Simulation summary

* amorphous In-Zn oxide (In:Zn = 1:5), O atom (bonded to 4 Zn; 2.57 Å from the defect) at an O vacancy holding one H (charge +1; as H on metal; the missing O was bonded to 2 In and 2 Zn; nearest metals Zn at 2.0 Å, Zn at 2.0 Å, In at 2.2 Å, In at 2.9 Å and Zn at 3.2 Å): LAK on r²SCAN geometries (remark: such values missed their lab check; a learned potential made the glass) ¹⁷O quadrupolar coupling constant C_Q 1.77 MHz
* amorphous indium gallium zinc oxide with an atomic ratio of In:Ga:Zn = 2:1:3, O atom (neighbours Zn at 1.93 Å (which has 4 O), Zn at 2.01 Å (3 O), Ga at 2.02 Å (4 O), Zn at 2.02 Å (4 O); 2.64 Å from the defect) at an O vacancy (charge 0; the missing O was bonded to 2 In, 1 Ga and 1 Zn; nearest metals In at 1.7 Å, Zn at 1.9 Å, Ga at 2.1 Å, In at 2.7 Å and Zn at 3.7 Å): LAK on r²SCAN geometries (remark: such values missed their lab check; a learned potential made the glass; the sign means little, as η is near 1) ¹⁷O quadrupolar coupling constant C_Q -1.71 MHz, EFG asymmetry parameter η 0.92
* amorphous In-Ga-Zn oxide (In:Ga:Zn = 4:1:1), O atom (bonded to 3 In and 1 Zn; 2.79 Å from the defect) at interstitial H (charge -1; as a hydroxyl; nearest metals In at 2.6 Å, In at 2.7 Å, In at 2.7 Å, In at 2.7 Å and In at 2.7 Å): r2SCAN (remark: such values missed their lab check; a learned potential made the glass; the structure isn't a minimum in HSE06; it may ionize in a larger cell; metals trap two of the electrons, and in HSE06 such forms are almost never as stable as charge +1) ¹⁷O quadrupolar coupling constant C_Q 1.74 MHz, EFG asymmetry parameter η 0.87
* non-crystalline In-Zn oxide of metal composition In:Zn = 5:1, O atom (bonded to 3 In and 1 Zn at 2.04 to 2.28 Å), sample 7, generated by quenching, no defect introduced: HSE06 on r²SCAN geometries (remark: such values missed their lab check; a learned potential made the glass; the sign means little, as η is near 1) ¹⁷O quadrupolar coupling constant C_Q -3.56 MHz
* amorphous indium gallium zinc oxide with an atomic ratio of In:Ga:Zn = 3:2:1, O atom (bonded to 1 In, 1 Ga and 2 Zn; 2.81 Å from the defect) at an O vacancy with one H 2.8 Å away (charge -1; as H on metal; the missing O was bonded to 4 In; the metals nearest to the vacant site are In at 1.7 Å, In at 2.0 Å, In at 2.2 Å, In at 2.4 Å and Ga at 3.4 Å): HSE06 on r²SCAN geometries (remark: such values missed their lab check; a learned potential made the glass; it may ionize in a larger cell; metals trap two of the electrons, and in HSE06 such forms are almost never as stable as charge +1) ¹⁷O quadrupolar coupling constant C_Q 3.78 MHz
* amorphous indium gallium zinc oxide with an atomic ratio of In:Ga:Zn = 2:3:1, O atom (neighbours In at 2.08 Å (which has 5 O), Ga at 2.11 Å (5 O), In at 2.14 Å (5 O), Zn at 2.14 Å (4 O); 2.79 Å from the defect) at an O vacancy (charge +2; the missing O was bonded to 1 In, 1 Ga and 1 Zn; nearest metals Zn at 2.3 Å, In at 2.4 Å, Ga at 2.6 Å, In at 3.0 Å and In at 3.2 Å): LAK on r²SCAN geometries (remark: such values missed their lab check; a learned potential made the glass; includes a lasting rearrangement of the glass) ¹⁷O quadrupolar coupling constant C_Q 2.04 MHz, EFG asymmetry parameter η 0.73
* amorphous In-Ga oxide (In:Ga = 3:1), O atom (bonded to 4 In; 3.55 Å from the defect) (the higher in coupling of 2 such) at interstitial H (charge +1; as a hydroxyl; nearest metals In at 2.4 Å, In at 2.4 Å, In at 2.8 Å, In at 2.9 Å and In at 2.9 Å): LAK on r²SCAN geometries (remark: such values missed their lab check; a learned potential made the glass) ¹⁷O quadrupolar coupling constant C_Q -1.31 MHz
* amorphous In-Ga oxide (In:Ga = 2:1), O atom (bonded to 1 In and 3 Ga; 3.69 Å from the defect) at an O vacancy (charge +2; the missing O was bonded to 1 In and 2 Ga; nearest metals Ga at 2.1 Å, In at 2.2 Å, Ga at 2.6 Å, Ga at 2.8 Å and In at 3.6 Å): HSE06 on r²SCAN geometries (remark: such values missed their lab check; a learned potential made the glass; includes a lasting rearrangement of the glass) ¹⁷O quadrupolar coupling constant C_Q 4.13 MHz